Computed values

- HfCuAg [I4mm, No. 107]: PET-OMat-S (machine-learned potential) energy of formation -0.05 eV/atom
- SrCdZn2In [Imm2, No. 44]: LDA (remark: doubtful: it includes the strain energy of another functional's geometry) energy of formation -0.24 eV/atom
- Ba3Ta2O8 [R-3m, No. 166]: WC energy of formation -3.15 eV/atom
- CaLaCu [Cmcm, No. 63]: SevenNet-l3i5 (machine-learned potential) energy of formation -0.15 eV/atom
- Ga3Al2N3Sb2 [R3m, No. 160]: PBEsol energy of formation -0.37 eV/atom
- BaPdAlSi2 [I-4m2, No. 119]: PBEsol energy of formation -0.59 eV/atom
- Nb2Si3C5 [R3m, No. 160]: OFR2 energy of formation -0.08 eV/atom
- YZrN2 [R-3m]: r2SCAN+D3(BJ)+SOC energy of formation -2.06 eV/atom